Simulation summary

Sc2AuIn (P4/mmm), at 1 GPa by r2SCAN-L (remark: doubtful) => mean Fermi velocity 3.372 10⁵ m/s
Na3ClF2 (P-3m1) by GGA-PBEsol => shear modulus (Hill average) 23.00 GPa, Young's modulus (Hill average) 57.43 GPa, elastic constant C11 67.40 GPa, elastic constant C12 24.54 GPa, elastic constant C13 24.22 GPa